{"formula": "SnGe3AsS2Cl", "sg": "Pm", "xc": "rev-vdW-DF2", "volume [A^3/atom]": 23.6}
{"formula": "WN", "sg": "P63mc", "case": "(10-10) surface, 10.0 Å film", "xc": "GGA-PBEsol", "mean nearest-neighbour distance [Å]": 1.986, "film thickness (nucleus to nucleus) [Å]": 8.691, "shortest interatomic distance [Å]": 1.952}
{"formula": "Zr2NbMoN4", "sg": "Pmm2", "case": "neutral Mo vacancy, 32-atom cell", "xc": "DFT-LDA", "average outward displacement of the defect's nearest neighbors [Å]": 0.145, "maximum host-atom displacement [Å]": 0.191}
{"formula": "ordered Ta0.5Nb0.5C", "sg": "P4/mmm", "case": "(110) surface, 8.9 Å thick film", "xc": "GGA-PBEsol", "workfunction [eV]": 3.60}